First-principles data

DFT (r2SCAN) gives the Mg_Cu-H_i pair in Cu [#225] (108-site supercell, pair separation 3.09 Å, 3 common host neighbors, H coordinated by 6 Cu) a d_min(H-Cu) of 1.82 Å.